Simulation summary

B4CoCrNi2 (#6), (001) in-plane biaxial strain of +0.75% | PBE | unit-cell parameter a: 4.060 Å | lattice parameter b: 3.017 Å | cell parameter along the c axis: 5.321 Å | mass density: 6.919 g/cm3 | nearest-neighbor distance averaged over all atoms: 1.967 Å | smallest first-neighbour distance of chromium: 2.135 Å
zinc(II) selenide (ZnSe) | PBE | unit-cell parameter a: 5.731 Å | mass density: 5.093 g/cm3 | nearest-neighbor distance averaged over all atoms: 2.482 Å | smallest first-neighbour distance of selenium: 2.482 Å | longest center-to-vertex distance in the Se coordination polyhedron: 2.482 Å; vs lab value: a = 5.67 Å (zincblende, 300 K), density = 5.27 g/cm³ (300 K)
C2Ge2Si3Zr (#156), under 6 GPa pressure | rev-vdW-DF2 | unit-cell parameter a: 3.053 Å | cell parameter along the c axis: 14.33 Å | mass density: 4.948 g/cm3 | nearest-neighbor distance averaged over all atoms: 2.119 Å | average distance from the Zr site to its first coordination shell: 2.216 Å
AuPb4Rh (#97), ε_[110] = +1.6%, uniaxial | PBEsol | unit-cell parameter a: 6.995 Å | cell parameter along the c axis: 5.755 Å | mass density: 13.32 g/cm3 | nearest-neighbor distance averaged over all atoms: 2.956 Å | smallest first-neighbour distance of gold: 2.878 Å | longest center-to-vertex distance in the Au coordination polyhedron: 3.013 Å